According to HSEsol, the PbAl<sub>2</sub>ZrO<sub>6</sub> (10-10) surface (P-3m1) (11.9 Å thick film) has an E<sub>vac</sub> − E<sub>VBM</sub> of 5.64 eV.
According to TASK, the (100) surface of Mg2AgGaS4 (I-42m) (14.2 Å film) has an E<sub>vac</sub> − E<sub>VBM</sub> of 6.62 eV.